Relaxed structures from a DFT study of interstitial H near the interface of SiO2 on relaxed Si0.25Ge0.75(001)

They can include metastable forms and reference structures, such as a clean host or a free molecule. Learned potentials proposed many of the starting structures, and made any amorphous part.

A periodic cell (Ge70H5O72Si66, charge -1), relaxed in r2SCAN:
213
Lattice="11.2212 0 0 0 11.2212 0 0.0683 0.5976 30.4881" pbc="T T T"
O 10.566 5.56 0.082
O 11.145 0.326 0.337
O 3.576 11.128 0.427
Ge 6.686 1.177 0.495
Ge 1.676 7.421 0.478
O 5.377 9.3 0.454
Si 4.799 4.818 0.714
Si 6.684 6.382 0.725
Si 0.977 1.491 0.815
Si 10.094 10.382 0.826
Si 9.636 4.495 0.891
Si 5.89 8.373 1.716
Si 2.769 0.378 1.814
Ge 5.688 2.939 1.922
Ge 2.91 5.815 1.868
Ge 8.353 0.195 2.033
Ge 0.101 8.64 1.952
Ge 11.057 3.043 2.107
Ge 8.314 5.753 2.324
Ge 4.191 1.604 3.312
Ge 1.451 4.425 3.334
Ge 4.307 7.263 3.28
Ge 7.056 9.823 3.319
Ge 1.589 10.019 3.299
Ge 9.876 7.263 3.427
Ge 9.706 1.614 3.523
Ge 7.033 4.184 3.599
Ge 0.037 0.131 4.715
Si 2.845 3.015 4.72
Si 2.927 8.626 4.738
Ge 5.592 11.304 4.688
Ge 5.579 5.743 4.789
Ge 11.22 5.75 4.812
Si 8.486 8.612 4.821
Si 8.483 2.981 5.023
Ge 1.483 1.564 6.061
Ge 1.466 7.229 6.095
Ge 7.082 7.156 6.145
Ge 7.008 1.505 6.164
Si 4.176 4.364 6.168
Si 4.245 9.962 6.163
Si 9.862 9.986 6.167
Si 9.973 4.281 6.322
Ge 2.849 0.16 7.541
Ge 5.593 2.959 7.546
Ge 8.495 5.73 7.54
Ge 2.824 5.804 7.543
Ge 5.649 8.584 7.527
Ge 0.034 8.597 7.555
Ge 8.445 11.346 7.567
Ge 0.299 2.725 7.821
H 1.338 1.714 8.788
Ge 9.78 1.546 9.031
Ge 4.196 1.587 9.002
Ge 1.468 4.446 9.036
Ge 7.046 4.353 8.969
Ge 4.228 7.207 8.97
Ge 9.808 7.205 8.986
Ge 1.446 9.988 8.996
Ge 7.048 9.951 8.994
Si 2.832 2.999 10.384
Si 8.437 2.983 10.382
Ge 5.597 5.749 10.37
Ge 11.197 5.78 10.401
Si 2.851 8.592 10.38
Si 8.428 8.592 10.389
Ge 5.635 11.385 10.39
Ge 11.224 11.363 10.423
Si 4.233 9.97 11.748
Ge 1.453 1.613 11.78
Ge 7.071 1.602 11.794
Si 9.817 4.333 11.766
Si 4.207 4.352 11.766
Ge 1.447 7.169 11.763
Ge 7.02 7.18 11.756
Si 9.803 9.947 11.754
Ge 8.417 5.725 13.135
Ge 11.174 8.539 13.104
Ge 2.895 11.394 13.144
Ge 11.238 3.008 13.208
Ge 5.651 3.058 13.169
Ge 2.826 5.716 13.196
Ge 5.581 8.575 13.179
Ge 8.476 11.363 13.182
Ge 1.386 9.964 14.419
Ge 4.331 1.609 14.58
Ge 9.835 1.604 14.628
Ge 9.827 7.081 14.557
Ge 4.132 7.191 14.628
Ge 7.075 9.921 14.577
Ge 1.442 4.345 14.72
Ge 6.997 4.463 14.682
Si 8.502 8.527 15.93
Si 2.659 8.598 15.917
Si 2.874 2.875 16.047
Si 8.425 3.021 15.985
Ge 0.077 11.353 15.954
Ge 5.748 11.366 16
Ge 11.238 5.815 16.136
Ge 5.558 5.926 16.139
Ge 3.76 10.373 17.036
Si 2.031 0.865 17.13
Si 10.307 9.512 17.104
Si 7.212 1.551 17.334
Si 0.832 7.836 17.253
Si 4.261 4.302 17.381
Si 7.054 7.391 17.427
Ge 9.899 4.207 17.489
H 10.912 3.167 17.993
O 8.418 0.906 18.287
O 7.731 6.283 18.404
Si 5.55 2.674 18.535
O 3.302 5.078 18.519
O 6.488 8.555 18.465
H 3.957 10.018 18.507
O 9.89 9.935 18.651
O 1.857 0.812 18.797
O 1.027 7.713 18.908
O 4.366 1.62 18.986
Si 8.883 5.508 19.227
Si 9.011 11.085 19.371
Si 2.929 1.593 19.725
O 0.893 5.228 19.672
Si 2.383 4.629 19.774
O 9.944 6.619 19.778
O 2.275 3.047 19.879
O 6.232 3.18 19.921
Si 0.325 6.717 19.972
Si 6.658 9.166 19.956
O 7.713 10.383 20.051
O 9.976 0.619 20.459
O 8.162 4.84 20.529
O 5.218 9.701 20.508
Si 6.714 4.272 20.987
O 5.585 5.431 21.04
O 7.151 8.01 21.003
O 3.195 0.994 21.189
O 2.983 5.13 21.18
O 3.973 7.516 21.273
O 0.664 7.177 21.481
Si 4.229 5.981 21.709
Si 4.426 8.995 21.742
Si 10.563 11.469 21.932
O 3.133 9.829 22.213
O 10.051 9.955 22.158
O 0.952 11.451 22.185
O 6.848 3.508 22.393
Si 2.561 11.345 22.379
Si 6.942 7.987 22.611
O 5.543 8.777 22.927
O 9.911 1.248 23.017
Si 0.512 6.92 23.064
O 6.906 6.47 23.155
O 4.238 5.836 23.322
O 11.027 5.503 23.381
O 8.155 8.672 23.384
Si 9.67 9.155 23.496
O 10.768 8.018 23.732
O 3.095 0.652 23.814
O 1.944 7.006 23.793
Si 6.572 3.057 23.912
O 5.186 2.249 24.06
O 7.714 1.999 24.341
Si 9.327 1.965 24.339
O 9.831 3.476 24.328
Si 3.215 6.308 24.488
Si 10.139 5.007 24.64
Si 7.183 5.93 24.663
O 6.589 4.422 24.807
O 8.785 5.867 24.842
O 9.671 10.103 24.768
Si 4.082 1.391 24.871
O 2.789 5.012 25.337
O 3.931 7.39 25.446
O 9.82 1.244 25.705
O 3.184 2.442 25.696
O 6.527 6.999 25.701
O 4.772 11.593 25.94
O 10.982 5.13 26.003
Si 10.233 10.93 25.996
O 0.626 10.799 26.103
Si 3.217 3.884 26.404
Si 5.192 7.6 26.44
O 5.228 9.169 26.857
O 4.66 4.206 27.05
Si 4.52 10.596 27.212
O 9.59 10.312 27.346
O 2.911 10.447 27.357
Si 1.431 11.043 27.497
O 2.191 3.861 27.624
Si 10.735 5.085 27.595
O 1.335 1.395 27.806
O 5.012 6.72 27.785
O 9.229 5.588 27.932
O 10.948 3.567 28.162
Si 5.243 5.167 28.209
O 6.807 4.765 28.315
O 0.584 6.111 28.258
Si 1.186 2.88 28.401
O 5.049 11.174 28.645
Si 10.304 9.764 28.694
O 0.644 10.238 28.66
O 10.344 8.165 28.857
Si 8.074 5.437 29.056
Si 0.184 7.09 29.497
O 4.522 4.963 29.639
H 7.439 2.303 29.726
O 7.534 6.837 29.72
O 9.498 10.405 29.928
O 1.581 2.85 29.955
O 8.669 4.479 30.237
Si 5.108 11.347 30.289
H 2.741 9.04 30.418

A periodic cell (Ge70H5O72Si66, charge -1), relaxed in r2SCAN:
213
Lattice="11.2212 0 0 0 11.2212 0 0.0683 0.5976 30.4881" pbc="T T T"
O 10.57 5.581 0.077
O 11.136 0.325 0.343
O 3.585 11.158 0.399
Ge 6.692 1.188 0.495
Ge 1.682 7.432 0.481
O 5.378 9.32 0.459
Si 4.809 4.833 0.718
Si 6.689 6.403 0.734
Si 0.972 1.489 0.811
Si 10.087 10.378 0.831
Si 9.642 4.521 0.892
Si 5.896 8.397 1.725
Si 2.777 0.38 1.796
Ge 5.687 2.949 1.926
Ge 2.92 5.828 1.872
Ge 8.339 0.186 2.032
Ge 0.099 8.639 1.957
Ge 11.056 3.056 2.091
Ge 8.329 5.783 2.332
Ge 4.18 1.614 3.312
Ge 1.463 4.417 3.321
Ge 4.317 7.275 3.288
Ge 1.612 10.024 3.27
Ge 7.083 9.807 3.355
Ge 9.719 1.604 3.49
Ge 9.847 7.325 3.465
Ge 7.03 4.209 3.589
Ge 0.089 0.161 4.665
Si 2.854 3.032 4.743
Si 2.914 8.622 4.741
Ge 5.58 11.302 4.666
Ge 0.022 5.786 4.76
Ge 5.604 5.777 4.805
Si 8.598 8.767 4.931
Si 8.44 2.929 4.985
Ge 1.453 1.616 6.088
Ge 1.484 7.188 6.117
Ge 7.119 7.233 6.108
Ge 6.958 1.494 6.178
Si 4.199 4.383 6.167
Si 9.857 4.381 6.197
Si 4.228 9.976 6.151
Si 10.11 10.235 6.42
H 11.009 11.147 7.345
Ge 2.822 0.151 7.527
Ge 0.02 2.965 7.55
Ge 5.573 2.962 7.546
Ge 5.629 8.582 7.527
Ge 2.826 5.755 7.56
Ge 8.442 5.768 7.56
Ge 0.059 8.512 7.583
Ge 8.373 11.368 7.602
Ge 4.187 1.566 8.998
Ge 9.809 1.576 8.981
Ge 1.423 4.346 8.992
Ge 7.045 4.33 8.976
Ge 4.218 7.192 8.97
Ge 9.825 7.162 9.01
Ge 1.455 9.942 8.994
Ge 7.008 9.95 9.011
Si 2.83 2.985 10.39
Si 8.468 2.981 10.385
Ge 5.603 5.746 10.366
Ge 11.207 5.719 10.412
Si 2.867 8.585 10.399
Si 8.426 8.585 10.379
Ge 5.609 11.372 10.417
Ge 11.229 11.362 10.38
Ge 1.448 7.15 11.749
Si 9.799 9.959 11.728
Ge 1.443 1.594 11.78
Ge 7.073 1.601 11.779
Si 9.809 4.324 11.794
Si 4.201 4.36 11.757
Ge 7.023 7.178 11.758
Si 4.23 9.956 11.778
Ge 8.412 5.727 13.146
Ge 11.172 8.539 13.077
Ge 5.644 3.05 13.155
Ge 11.233 2.993 13.214
Ge 2.817 5.709 13.198
Ge 5.588 8.565 13.191
Ge 2.885 11.381 13.152
Ge 8.474 11.362 13.173
Ge 1.373 9.952 14.419
Ge 9.825 7.092 14.55
Ge 4.324 1.605 14.574
Ge 9.831 1.592 14.633
Ge 4.132 7.181 14.629
Ge 7.082 9.918 14.578
Ge 1.439 4.333 14.721
Ge 6.985 4.459 14.677
Si 8.504 8.528 15.936
Si 2.655 8.59 15.912
Si 2.873 2.869 16.049
Si 8.416 3.017 15.979
Ge 0.07 11.341 15.959
Ge 5.747 11.364 15.992
Ge 11.235 5.816 16.126
Ge 5.555 5.919 16.143
Ge 3.76 10.365 17.027
Si 2.031 0.855 17.127
Si 10.306 9.505 17.116
Si 7.209 1.547 17.333
Si 0.831 7.83 17.254
Si 4.259 4.295 17.383
Si 7.051 7.391 17.427
Ge 9.892 4.21 17.477
H 10.908 3.169 17.974
O 8.418 0.899 18.281
O 7.727 6.285 18.405
Si 5.548 2.667 18.538
O 3.299 5.075 18.517
O 6.483 8.555 18.463
H 3.958 10.009 18.498
O 9.887 9.928 18.662
O 1.857 0.802 18.793
O 1.031 7.702 18.907
O 4.366 1.609 18.984
Si 8.881 5.506 19.222
Si 9.006 11.083 19.374
Si 2.929 1.585 19.722
O 0.891 5.219 19.674
Si 2.381 4.622 19.774
O 9.944 6.614 19.774
O 2.275 3.04 19.871
O 6.226 3.174 19.925
Si 0.325 6.709 19.972
Si 6.651 9.166 19.954
O 7.703 10.387 20.05
O 9.97 0.621 20.459
O 8.16 4.834 20.523
O 5.21 9.699 20.506
Si 6.713 4.271 20.986
O 5.584 5.43 21.038
O 7.147 8.012 21.001
O 3.191 0.99 21.188
O 2.984 5.122 21.178
O 3.966 7.513 21.269
O 0.664 7.172 21.479
Si 4.227 5.979 21.707
Si 4.418 8.992 21.74
Si 10.558 11.471 21.933
O 3.126 9.826 22.213
O 10.045 9.958 22.157
O 0.947 11.452 22.185
O 6.853 3.51 22.393
Si 2.556 11.344 22.38
Si 6.937 7.989 22.61
O 5.536 8.775 22.924
O 9.907 1.251 23.016
Si 0.508 6.917 23.062
O 6.904 6.471 23.153
O 4.235 5.838 23.319
O 11.021 5.5 23.377
O 8.147 8.677 23.383
Si 9.665 9.155 23.494
O 10.761 8.015 23.724
O 3.092 0.653 23.814
O 1.938 7.003 23.794
Si 6.571 3.058 23.91
O 5.186 2.248 24.049
O 7.714 2.003 24.346
Si 9.327 1.966 24.342
O 9.835 3.476 24.338
Si 3.213 6.31 24.487
Si 10.137 5.01 24.641
Si 7.178 5.93 24.662
O 6.581 4.424 24.804
O 8.779 5.865 24.839
O 9.671 10.1 24.767
Si 4.083 1.393 24.867
O 2.797 5.013 25.339
O 3.928 7.397 25.439
O 9.823 1.242 25.703
O 3.192 2.445 25.697
O 6.522 7 25.698
O 4.779 11.594 25.931
O 10.981 5.148 26.002
Si 10.236 10.928 25.994
O 0.629 10.793 26.098
Si 3.223 3.886 26.408
Si 5.189 7.604 26.436
O 5.227 9.172 26.85
O 4.664 4.207 27.058
Si 4.525 10.602 27.207
O 9.592 10.317 27.346
O 2.916 10.461 27.355
Si 1.433 11.05 27.491
O 2.192 3.864 27.623
Si 10.737 5.098 27.594
O 1.325 1.404 27.785
O 5.004 6.726 27.781
O 9.233 5.606 27.936
O 10.946 3.577 28.154
Si 5.245 5.176 28.213
O 6.811 4.786 28.317
O 0.594 6.116 28.256
Si 1.181 2.885 28.393
O 5.064 11.178 28.636
Si 10.31 9.771 28.693
O 0.648 10.253 28.66
O 10.359 8.173 28.844
Si 8.077 5.459 29.061
Si 0.196 7.101 29.492
O 4.529 4.975 29.644
H 7.447 2.33 29.735
O 7.537 6.858 29.726
O 1.573 2.842 29.946
O 9.498 10.402 29.928
O 8.67 4.503 30.244
Si 5.119 11.361 30.28
H 2.745 9.055 30.427

A periodic cell (Ge70H5O72Si66, charge -1), relaxed in r2SCAN:
213
Lattice="11.2212 0 0 0 11.2212 0 0.0683 0.5976 30.4881" pbc="T T T"
O 10.576 5.554 0.09
O 11.1 0.354 0.302
O 3.559 11.127 0.417
Ge 6.672 1.181 0.502
Ge 1.678 7.429 0.483
O 5.362 9.3 0.455
Si 4.798 4.82 0.702
Si 6.679 6.382 0.71
Si 0.95 1.496 0.797
Si 10.074 10.394 0.805
Si 9.634 4.492 0.888
Si 5.885 8.368 1.709
Si 2.736 0.381 1.792
Ge 5.667 2.945 1.926
Ge 2.914 5.814 1.866
Ge 0.1 8.674 1.934
Ge 8.34 0.189 2.032
Ge 11.051 3.043 2.112
Ge 8.307 5.756 2.309
Ge 4.139 1.615 3.287
Ge 1.45 4.428 3.33
Ge 4.308 7.261 3.283
Ge 7.03 9.823 3.311
Ge 1.581 10.034 3.31
Ge 9.856 7.303 3.378
Ge 9.704 1.605 3.52
Ge 7.024 4.19 3.59
Ge 5.538 0.09 4.633
Ge 0.04 0.144 4.746
Si 2.83 3.018 4.739
Ge 11.223 5.817 4.743
Si 2.913 8.618 4.742
Ge 5.579 5.746 4.795
Si 8.476 8.62 4.806
Si 8.435 2.936 5.011
Ge 6.962 1.449 6.135
Ge 1.474 1.584 6.126
Ge 1.468 7.219 6.108
Ge 7.079 7.174 6.148
Si 4.231 9.969 6.142
Si 4.18 4.358 6.175
Si 9.878 4.386 6.183
Si 9.868 9.966 6.162
Ge 0.097 3.019 7.516
Ge 5.617 2.957 7.542
Ge 5.64 8.603 7.531
Ge 8.436 11.316 7.53
Ge 2.864 11.367 7.546
Ge 8.463 5.745 7.572
Ge 2.82 5.778 7.552
Ge 0.037 8.588 7.556
Ge 9.203 2.228 8.339
Ge 4.217 1.587 9.002
Ge 1.457 4.36 9.012
Ge 7.031 4.355 9.002
Ge 4.211 7.218 8.964
Ge 9.827 7.193 8.993
Ge 1.483 9.946 8.999
Ge 7.063 9.953 9.002
H 10.474 0.954 9.593
Si 2.856 2.992 10.404
Si 8.438 3.011 10.413
Ge 11.213 5.735 10.397
Ge 5.571 5.782 10.358
Si 2.867 8.583 10.389
Si 8.443 8.583 10.394
Ge 5.649 11.385 10.401
Ge 0.125 11.273 10.504
Ge 1.501 1.6 11.822
Ge 7.098 1.596 11.801
Si 9.829 4.325 11.791
Si 4.214 4.375 11.77
Ge 1.456 7.147 11.752
Ge 7.023 7.177 11.759
Si 9.821 9.921 11.771
Si 4.251 9.964 11.754
Ge 8.427 5.728 13.142
Ge 11.19 8.516 13.109
Ge 0.035 2.999 13.218
Ge 5.658 3.053 13.159
Ge 2.826 5.707 13.208
Ge 5.599 8.571 13.187
Ge 2.934 11.384 13.17
Ge 8.497 11.352 13.187
Ge 1.402 9.951 14.418
Ge 4.355 1.61 14.595
Ge 9.851 1.594 14.633
Ge 9.835 7.075 14.57
Ge 4.146 7.184 14.629
Ge 7.093 9.915 14.584
Ge 1.452 4.334 14.734
Ge 7.006 4.458 14.678
Si 8.516 8.523 15.942
Si 2.674 8.59 15.92
Si 8.434 3.016 15.982
Ge 0.094 11.341 15.955
Ge 5.771 11.363 16.006
Si 2.889 2.869 16.058
Ge 11.243 5.803 16.144
Ge 5.571 5.918 16.139
Ge 3.78 10.366 17.035
Si 2.049 0.854 17.131
Si 10.321 9.506 17.113
Si 7.225 1.549 17.338
Si 0.844 7.827 17.254
Si 4.273 4.3 17.387
Si 7.063 7.385 17.431
Ge 9.903 4.199 17.496
H 10.913 3.154 18
O 8.434 0.909 18.291
O 7.734 6.276 18.411
Si 5.563 2.673 18.539
O 3.31 5.084 18.517
O 6.493 8.55 18.466
H 3.975 10.013 18.507
O 9.908 9.939 18.658
O 1.873 0.8 18.798
O 1.041 7.706 18.909
O 4.383 1.614 18.993
Si 8.888 5.503 19.232
Si 9.022 11.085 19.375
Si 2.942 1.589 19.724
O 0.899 5.221 19.671
Si 2.39 4.626 19.77
O 9.953 6.617 19.775
O 2.286 3.043 19.865
O 6.251 3.177 19.922
Si 0.333 6.71 19.97
Si 6.665 9.165 19.954
O 7.721 10.381 20.047
O 9.981 0.623 20.465
O 8.171 4.842 20.541
O 5.225 9.702 20.506
Si 6.723 4.272 20.99
O 5.59 5.428 21.037
O 7.156 8.01 21.003
O 3.199 0.998 21.193
O 2.989 5.124 21.177
O 3.977 7.513 21.263
O 0.674 7.171 21.478
Si 4.233 5.98 21.703
Si 4.428 8.992 21.735
Si 10.567 11.468 21.937
O 3.134 9.825 22.204
O 10.055 9.953 22.155
O 0.956 11.449 22.189
O 6.849 3.507 22.397
Si 2.565 11.341 22.378
Si 6.942 7.987 22.61
O 5.541 8.774 22.924
O 9.916 1.245 23.025
Si 0.513 6.911 23.059
O 6.907 6.47 23.154
O 4.241 5.84 23.316
O 11.026 5.493 23.37
O 8.152 8.676 23.384
Si 9.672 9.149 23.49
O 10.762 8.005 23.722
O 3.102 0.64 23.814
O 1.941 7 23.795
Si 6.574 3.057 23.915
O 5.192 2.242 24.064
O 7.721 2.006 24.347
Si 9.333 1.962 24.349
O 9.851 3.468 24.351
Si 3.218 6.306 24.484
Si 10.145 5.007 24.637
Si 7.183 5.928 24.662
O 6.583 4.423 24.808
O 8.784 5.858 24.835
O 9.684 10.096 24.761
Si 4.085 1.383 24.872
O 2.8 5.006 25.33
O 3.932 7.389 25.442
O 9.817 1.233 25.712
O 3.182 2.434 25.692
O 6.529 6.999 25.7
O 4.772 11.585 25.943
O 10.992 5.16 25.995
Si 10.236 10.919 25.995
O 0.629 10.796 26.107
Si 3.221 3.877 26.398
Si 5.192 7.596 26.438
O 5.225 9.163 26.863
O 4.665 4.191 27.046
Si 4.518 10.591 27.217
O 9.588 10.29 27.337
O 2.91 10.443 27.367
Si 1.43 11.041 27.502
O 2.192 3.86 27.616
Si 10.74 5.095 27.585
O 1.336 1.393 27.81
O 5.009 6.709 27.779
O 9.233 5.596 27.923
O 10.945 3.569 28.134
Si 5.246 5.157 28.202
O 6.811 4.762 28.306
O 0.59 6.109 28.264
Si 1.181 2.884 28.389
O 5.05 11.174 28.647
Si 10.299 9.755 28.691
O 0.636 10.239 28.664
O 10.346 8.158 28.866
Si 8.077 5.438 29.046
Si 0.189 7.087 29.504
O 4.524 4.95 29.631
H 7.419 2.313 29.733
O 7.535 6.836 29.708
O 1.561 2.869 29.947
O 9.478 10.4 29.915
O 8.675 4.479 30.225
Si 5.097 11.347 30.291
H 2.748 9.037 30.412

A periodic cell (Ge70H5O72Si66, charge -1), relaxed in r2SCAN:
213
Lattice="11.2212 0 0 0 11.2212 0 0.0683 0.5976 30.4881" pbc="T T T"
O 10.571 5.566 0.078
O 11.133 0.337 0.312
O 5.36 9.304 0.434
O 3.562 11.134 0.416
Ge 6.667 1.189 0.487
Ge 1.67 7.44 0.465
Si 4.794 4.829 0.696
Si 6.678 6.392 0.702
Si 0.966 1.498 0.796
Si 10.083 10.393 0.804
Si 9.631 4.502 0.875
Si 5.878 8.381 1.696
Si 2.753 0.386 1.801
Ge 2.906 5.829 1.847
Ge 5.663 2.95 1.917
Ge 0.098 8.667 1.938
Ge 8.344 0.203 2.009
Ge 11.046 3.046 2.088
Ge 8.307 5.765 2.301
Ge 4.16 1.615 3.307
Ge 1.452 4.423 3.3
Ge 4.3 7.273 3.267
Ge 7.04 9.834 3.289
Ge 1.58 10.038 3.302
Ge 9.857 7.295 3.395
Ge 9.705 1.61 3.502
Ge 7.009 4.209 3.572
Ge 5.578 0.094 4.654
Ge 0.032 0.151 4.731
Si 2.82 3.028 4.73
Ge 0.029 5.806 4.739
Si 2.914 8.632 4.73
Ge 5.566 5.757 4.782
Si 8.463 8.629 4.8
Si 8.432 2.956 4.972
Ge 1.427 1.627 6.105
Ge 1.473 7.223 6.101
Ge 7.054 7.188 6.133
Si 4.241 9.982 6.133
Si 9.836 9.997 6.143
Ge 6.971 1.501 6.153
Si 4.164 4.376 6.16
Si 9.857 4.417 6.165
Ge 2.851 0.184 7.487
Ge 0.022 3.034 7.525
Ge 5.576 2.969 7.539
Ge 5.62 8.593 7.542
Ge 11.232 8.599 7.506
Ge 8.424 11.36 7.536
Ge 2.828 5.788 7.558
Ge 8.458 5.785 7.563
Ge 9.732 1.692 8.877
Ge 1.486 9.953 8.888
Ge 4.199 1.575 8.999
Ge 1.439 4.371 8.991
Ge 7.036 4.354 8.963
Ge 4.22 7.198 9.006
Ge 9.842 7.208 8.992
Ge 7.052 9.959 8.987
H 10.624 0.809 9.778
Si 2.844 3.001 10.387
Si 8.432 3.01 10.362
Ge 11.224 5.749 10.4
Ge 5.615 5.751 10.366
Si 2.823 8.621 10.383
Si 8.445 8.6 10.384
Ge 5.631 11.369 10.4
Ge 0.691 10.718 11.017
Ge 1.496 1.642 11.825
Ge 7.077 1.605 11.775
Si 9.812 4.34 11.762
Si 4.221 4.361 11.764
Ge 1.444 7.176 11.764
Ge 7.038 7.185 11.759
Si 9.807 9.92 11.779
Si 4.211 9.973 11.755
Ge 8.424 5.727 13.141
Ge 5.655 3.046 13.166
Ge 11.234 3.021 13.202
Ge 2.821 5.708 13.189
Ge 11.146 8.49 13.151
Ge 5.588 8.582 13.166
Ge 2.939 11.417 13.19
Ge 8.481 11.365 13.164
Ge 1.399 9.947 14.404
Ge 4.383 1.605 14.634
Ge 9.849 1.593 14.621
Ge 9.83 7.027 14.618
Ge 4.144 7.184 14.617
Ge 7.093 9.912 14.573
Ge 1.452 4.331 14.727
Ge 7.005 4.457 14.67
Si 8.507 8.511 15.938
Si 2.669 8.587 15.915
Ge 0.093 11.335 15.946
Si 8.433 3.009 15.976
Ge 5.785 11.345 16.028
Si 2.894 2.873 16.059
Ge 5.566 5.916 16.13
Ge 11.25 5.774 16.173
Ge 3.773 10.361 17.035
Si 2.047 0.854 17.124
Si 10.318 9.499 17.101
Si 7.228 1.543 17.339
Si 0.842 7.822 17.251
Si 4.264 4.305 17.386
Si 7.053 7.386 17.426
Ge 9.904 4.17 17.509
H 10.883 3.111 18.041
O 8.444 0.925 18.3
O 7.735 6.276 18.399
Si 5.558 2.672 18.527
O 3.321 5.099 18.529
O 6.48 8.54 18.472
H 3.961 10.008 18.509
O 9.904 9.936 18.647
O 1.868 0.807 18.792
O 1.038 7.708 18.908
O 4.383 1.61 18.986
Si 8.885 5.5 19.223
Si 9.025 11.084 19.367
Si 2.942 1.591 19.716
O 0.901 5.222 19.674
Si 2.394 4.632 19.772
O 9.95 6.612 19.768
O 2.295 3.049 19.863
O 6.24 3.182 19.914
Si 0.33 6.711 19.965
Si 6.663 9.166 19.952
O 7.722 10.38 20.038
O 9.987 0.615 20.461
O 8.165 4.845 20.535
O 5.227 9.707 20.512
Si 6.717 4.274 20.981
O 5.588 5.433 21.037
O 7.157 8.014 21.005
O 3.195 0.997 21.186
O 2.985 5.126 21.187
O 3.974 7.517 21.262
O 0.664 7.176 21.476
Si 4.231 5.984 21.703
Si 4.428 8.994 21.735
Si 10.566 11.463 21.932
O 3.135 9.827 22.207
O 10.052 9.95 22.155
O 0.953 11.445 22.19
O 6.846 3.51 22.389
Si 2.563 11.342 22.372
Si 6.941 7.988 22.61
O 5.538 8.771 22.927
O 9.913 1.242 23.018
Si 0.509 6.916 23.056
O 6.91 6.47 23.153
O 4.243 5.848 23.317
O 11.026 5.497 23.372
O 8.148 8.677 23.39
Si 9.668 9.15 23.491
O 10.759 8.007 23.728
O 3.097 0.647 23.809
O 1.938 7.006 23.79
Si 6.571 3.059 23.906
O 5.185 2.252 24.057
O 7.713 2 24.337
Si 9.325 1.963 24.335
O 9.833 3.474 24.33
Si 3.215 6.312 24.48
Si 10.139 5.007 24.632
Si 7.183 5.929 24.659
O 6.588 4.422 24.804
O 8.784 5.864 24.842
O 9.678 10.1 24.761
Si 4.081 1.39 24.862
O 2.794 5.011 25.326
O 3.925 7.394 25.443
O 9.814 1.244 25.703
O 3.18 2.438 25.691
O 6.524 6.997 25.699
O 4.771 11.591 25.932
O 10.988 5.137 25.993
Si 10.232 10.931 25.987
O 0.625 10.804 26.098
Si 3.216 3.883 26.391
Si 5.189 7.601 26.433
O 5.225 9.169 26.857
O 4.659 4.2 27.041
Si 4.516 10.597 27.203
O 9.586 10.31 27.334
O 2.908 10.447 27.355
Si 1.428 11.045 27.491
O 2.189 3.865 27.611
Si 10.737 5.091 27.582
O 1.333 1.397 27.806
O 5.005 6.719 27.778
O 9.231 5.597 27.92
O 10.946 3.573 28.152
Si 5.241 5.166 28.195
O 6.806 4.769 28.301
O 0.585 6.115 28.252
Si 1.184 2.886 28.388
O 5.043 11.185 28.635
Si 10.299 9.764 28.681
O 0.638 10.239 28.653
O 10.338 8.166 28.85
Si 8.072 5.445 29.038
Si 0.181 7.096 29.487
O 4.522 4.957 29.626
H 7.41 2.328 29.719
O 7.532 6.845 29.701
O 1.579 2.862 29.945
O 9.487 10.406 29.913
O 8.666 4.488 30.222
Si 5.094 11.354 30.276
H 2.737 9.056 30.405
